crystal & symmetry & method & worst-axis resistivity scaling figure of merit ρ_0 × λ [×10⁻¹⁶ Ω m²] \\
\hline
IrRhSi₂Zn₄ & P6̄m2 & DFT-r2SCAN & 72.9 \\